crystal, space group, case, theory, remark, result
bond scission of adsorbed CH3C(CH2)C(CH3)CHO that gives CH3C(CH)C(CH3)CHO* and H* on ruthenium (10-15), -, -, harmonic transition-state theory on r2SCAN+rVV10//rev-vdW-DF2, the same calculation in rev-vdW-DF2 missed its lab check on barriers, "log10(k1/s⁻¹), forward step, T = 200 °C 4.9; log10(k1/s⁻¹), forward step, T = 300 °C 6.4; log10(k1/s⁻¹), forward step, T = 400 °C 7.4; base-10 logarithm of the per-site reverse rate constant in s⁻¹ at 300 °C and unit coverages 6.9"
hexagonal Cl3Zr, No. 193, -, r2SCAN+rVV10//rev-vdW-DF2, has imaginary modes; open d shells are described poorly without a U; only collinear orders in a small cell were searched, net moment m per formula unit 0.17 μB; maximum atomic magnetic moment μ_max 0.13 μB
fluorinated In2O3(111) surface of the bixbyite phase at a F coverage of 3.4 nm⁻², -, "ligand transfer F* + HI → I* + HF, which hands I to a top In atom (originally bonded to 3 O and 3 F), in-plane supercell area: 1.78 nm2", transition-state theory on ωB97M-V//r2SCAN+rVV10, r2SCAN+rVV10 missed its lab check on barriers, "log10 r (r in s⁻¹ per free site) from the gas phase at 1 Torr, 150 °C -2.7; log10 r (r in s⁻¹ per free site) from the gas phase at 1 Torr, 250 °C -1.7; log10 r (r in s⁻¹ per free site) from the gas phase at 1 Torr, 350 °C -1.0; base-10 logarithm of the forward rate constant in s⁻¹ at 150 °C, with the adsorbed state as the initial state 4.1; base-10 logarithm of the forward rate constant in s⁻¹ at 250 °C, with the adsorbed state as the initial state 5.6; base-10 logarithm of the forward rate constant in s⁻¹ at 350 °C, with the adsorbed state as the initial state 6.6"
amorphous InZnO_x (In/Zn = 5/1), -, "O atom (bonded to 3 In; to 4 In without the defect; 3.75 Å from the defect) at interstitial H (charge +1; as a hydroxyl; nearest metals Zn at 2.6 Å, In at 2.7 Å, Zn at 2.8 Å, In at 2.9 Å and In at 3.2 Å)", HSE06 on r2SCAN geometries, such values missed their lab check; a learned potential made the glass, ¹⁷O QCC (C_Q) 4.45 MHz